DFT results

When the reaction Sr-O + H2 → Sr-H + H-O of one molecule with one Sr-O bond in vitreous SrTiO3 (one representative 2.48 Å Sr–O bond, attacked Sr bonded to 6 O, leaving O bonded to 1 Ti and 3 Sr at 99°, 110° and 149° to the bond, product state) is calculated with r2SCAN+rVV10 (remark: a learned potential made the glass; other bonds change too; reducing the cations instead may be far more favourable; the attacked bond doesn't fully break), the net Bader charge of the strontium atom under attack is 1.60 e, the Bader effective charge of the departing O atom is -1.38 e, the partial charge (Bader) on the attacking H of the molecule is -0.64 e and the QTAIM charge of the transferred H atom is 0.61 e.